Computed values

Calculations on a Mn–N defect pair (Mn_Ga–N_i) in wurtzite GaN in P63mc (net charge -1, S = 2 spin state, roughly Cs-symmetric) with DD-PBE0 on HSE06 geometries yield a spin population summed over all Ga atoms of 0.09 electrons, a spin population summed over all Mn atoms of 3.88 electrons and a spin population summed over all N atoms of 0.03 electrons.
Calculations on a Li–vacancy defect pair (Li_Ga–Va_O) in beta-Ga2O3 in C2/m (charge +2, spin 1, on the Ga site with 4 O at a mean 1.84 Å and the O site with 3 Ga at a mean 1.91 Å, about Cs symmetry) with r2SCAN on HSE06 geometries yield a spin population summed over all Ga atoms of -0.05 electrons, a spin population summed over all Li atoms of -0.01 electrons and a spin population summed over all O atoms of 2.06 electrons.